Simulation summary

When cubic GaCuPt6 (space group Fm-3m) is calculated with DFT (r2SCAN), the ρ_calc is 18.41 g cm⁻³, the formation energy with respect to competing phases is 35 meV per atom, the atomization energy per atom is 5.38 eV/atom and the density of states at the Fermi energy is 0.99 per eV per atom.
We ran hybrid DFT (HSE06) on triclinic Sn3TiCu8S12 (space group P1) and found that its ρ_calc is 4.49 g cm⁻³ and its formation energy with respect to competing phases is 19 meV per atom.
When monoclinic IrAl8Ca3O16 (space group Cm) is calculated with DFT (r2SCAN), the ρ_calc is 4.53 g cm⁻³, the formation energy with respect to competing phases is 152 meV per atom and the atomization energy per atom is 6.11 eV/atom.
We ran r2SCAN+rVV10 on CdAlBiTe (space group R3m) and found that its ρ_calc is 5.98 g cm⁻³, its formation energy with respect to competing phases is 14 meV per atom and its atomization energy per atom is 2.76 eV/atom.
When CuGa5O8 (space group F-43m) is calculated with DFT (r2SCAN), the ρ_calc is 6.22 g cm⁻³, the formation energy with respect to competing phases is 82 meV per atom and the atomization energy per atom is 4.76 eV/atom.
We ran DFT (PBEsol) on FeAlSi2 (space group Cmcm) and found that its ρ_calc is 4.51 g cm⁻³ and its density of states at the Fermi energy is 0.39 per eV per atom.
When cubic SiF4 (silicon(IV) fluoride) (space group I-43m) is calculated with rev-vdW-DF2, the ρ_calc is 2.15 g cm⁻³ and the formation energy with respect to competing phases is -3144 meV per atom. Measurements on it find a density of 2.18 g/cm³.
We ran r2SCAN+rVV10 on hexagonal ordered In0.25Ga0.75Se (space group P63mc) and found that its ρ_calc is 5.17 g cm⁻³, its formation energy with respect to competing phases is 19 meV per atom and its atomization energy per atom is 3.47 eV/atom.
We ran r2SCAN+rVV10 on tetragonal Sn4Sr3Sb (space group I4/mcm) and found that its ρ_calc is 5.66 g cm⁻³, its formation energy with respect to competing phases is 1 meV per atom, its atomization energy per atom is 3.58 eV/atom and its density of states at the Fermi energy is 0.53 per eV per atom.
We ran r2SCAN+rVV10 on ZnRe2O8 (space group P-3m1) and found that its ρ_calc is 5.54 g cm⁻³, its formation energy with respect to competing phases is -90 meV per atom and its atomization energy per atom is 5.42 eV/atom. Measurements on ZnRe2O8 (phase not stated) find a density of 5.46 g/cm³.
We ran DFT (r2SCAN) on orthorhombic Ti2Si3 (space group Immm) and found that its ρ_calc is 4.07 g cm⁻³, its atomization energy per atom is 5.19 eV/atom and its density of states at the Fermi energy is 0.251 per eV per atom.
We ran DFT (r2SCAN) on rhombohedral MgBi2Te4 (space group R-3m) and found that its ρ_calc is 6.70 g cm⁻³, its formation energy with respect to competing phases is 21 meV per atom and its atomization energy per atom is 2.66 eV/atom.